Simulation summary

Task: estimate the RPBE//r²SCAN+rVV10 result for the etch step (*Ge)GeCl3 + Cl(g) → *Ge• + GeCl4(g) (Cl• breaking the last Ge-Ge back bond; once the site has reacted with 2 Cl2) on Si0.5Ge0.5(100)-(2×1) surface, each dimer atom capped by one Cl (site with one Ge initially bonded to three Cl (2.17, 2.17, 2.18 Å) and one Ge (2.57 Å), cell area 1.22 nm²) (remark: r2SCAN+rVV10 missed its lab check on barriers; a lower path may exist; includes the strain of a crowded layer; one random arrangement of the alloy; semilocal DFT tends to lower or remove radicals' barriers).
Answer: activation energy from the adsorbed state 0.42 eV, activation energy of the reverse reaction, measured from the adsorbed products 4.89 eV and maximum energy climb along the path through desorption, from any state to a later one 0.42 eV

Task: estimate the r²SCAN+rVV10 result for the reaction MoF6 → MoF5* + F* on clean copper (100) surface (A = 1.01 nm² per cell) (remark: this method missed its lab check on barriers).
Answer: activation barrier from the adsorbed state 0.80 eV and transition-state energy referenced to the reactants at infinite separation -1.17 eV

Task: estimate the HSE06-D3(BJ)//r²SCAN+rVV10 result for the reaction O-Ru(C5H5)(CO)2* + H2O → O-Ru(OH)(CO)2* + CpH (co-reactant's ligand exchange; following O-H* + RuCpEt(CO)2 → O-Ru(C5H5)(CO)2* + C2H6; the grafted Ru is bonded to one O of the surface) on SiO2(101) surface (α-cristobalite) bearing 4.9 OH/nm² as single silanols (A = 1.63 nm² per surface cell) (remark: r2SCAN+rVV10 missed its lab check on barriers).
Answer: activation energy from the adsorbed state 1.94 eV, apparent barrier referenced to separated reactants 1.28 eV, reverse reaction barrier relative to the adsorbed product state 0.43 eV and overall barrier height, largest energy difference between any state and a later, higher one, counting desorption 3.13 eV

Task: estimate the r²SCAN+rVV10 result for the reaction N-SiH(NMe2)2* + H → N-SiH(NMe2)* + HNMe2 (ligand's removal by a hydrogen atom; following N-H* + SiH(NMe2)3 → N-SiH(NMe2)2* + HNMe2; the grafted Si is bonded to one NH of the surface) on β-Si3N4(0001) with 6.0 NH2 and 6.0 NH per nm² (1.50 nm² cell) (remark: not checked against measurements; the saddle covers only part of the step).
Answer: activation energy from the adsorbed state 0.17 eV, apparent barrier referenced to separated reactants -0.08 eV, reverse reaction barrier relative to the adsorbed product state 0.11 eV and overall barrier height, largest energy difference between any state and a later, higher one, counting desorption 0.27 eV

Task: estimate the RPBE//r²SCAN+rVV10 result for the reaction HfCp(OMe)3 → Hf(C5H5)(OMe)2* + OMe* (HfCp(OMe)3 = (cyclopentadienyl)trimethoxohafnium) on bare Ru(0001) (1.01 nm² cell) (remark: r2SCAN+rVV10 missed its lab check on barriers).
Answer: activation barrier from the adsorbed state 0.34 eV and transition-state energy referenced to the reactants at infinite separation 0.71 eV

Task: estimate the r²SCAN+rVV10 result for the etch step (*Ge)(*Si)(*SiH)SiH + H(g) → (*Ge)(*SiH)SiH2 + *Si• (H• breaking the Si-Si back bond; Ge in place of one of the site's Si neighbours) on (2×1)-reconstructed Si(100) carrying one H on every dimer atom (surface area of 1.18 nm² per cell) (remark: this method missed its lab check on barriers; no saddle was found; semilocal DFT tends to lower or remove radicals' barriers).
Answer: forward activation energy, relative to the initial state (IS) 0.00 eV

Task: estimate the optB88-vdW//r²SCAN+rVV10 result for the reaction BuPO3H2 → O2P(OH)Bu* + H* (by O-H scission; BuPO3H2 = butylphosphonic acid) on clean tungsten (110) surface (A = 1.13 nm² per cell) (remark: r2SCAN+rVV10 missed its lab check on barriers).
Answer: activation barrier from the adsorbed state 0.15 eV and transition-state energy referenced to the reactants at infinite separation -1.69 eV

Task: estimate the optB88-vdW//r²SCAN+rVV10 result for the reaction SiMe3(OMe) → C4H11OSi* + H* (by C-H scission, with the H going to the surface's N; SiMe3(OMe) = methoxytrimethylsilane) on bare TiN(100) (1.16 nm² cell) (remark: r2SCAN+rVV10 missed its lab check on barriers).
Answer: activation barrier from the adsorbed state 1.09 eV and transition-state energy referenced to the reactants at infinite separation 0.10 eV